Simulation summary

compound; case; functional; mean NN distance [Å]; vertical height h between the lowest and highest atoms [Å]; dNN between a substituted site and the rest of the film [Å]
intermetallic Ti2Nb2In; (010) surface slab, thickness: approx. 11 Å, indexing: ordered cell, substitution: Al for outermost In; DFT-PBEsol; 2.680; 8.708; 2.723